DFT results

Within DFT-PBE, SnWO5 [I4mm, no. 107] is found to have a m_e* of 0.99 m₀. WMoN2 [Pmm2, no. 25] (-0.75% uniaxial deformation along [100]) was studied in DFT (r2SCAN), where its D(E) averaged from about 0.2 eV below to about 0.2 eV above E_F equals 0.504 states/eV per atom, its average Fermi velocity equals 5.598 10⁵ m/s, its strain energy per atom equals 1.040 meV/atom and its longitudinal stress in uniaxial tension (+) or compression (−) equals -4.226 GPa.